Simulation summary

MgCdPI [P3m1], -0.5% biaxial strain in the (0001) plane | LDA | volume 29.1 Å³ per atom
MgZnSn2O6 [R3], ε_biax = +1.2% in the (0001) plane | PBE+D3 | volume 12.0 Å³ per atom
Si3Sb4 [P63/m] | PBE | volume 32.9 Å³ per atom
FeMg3S8 [R-3] | PET-OMat-S (machine-learned potential) | volume 17.4 Å³ per atom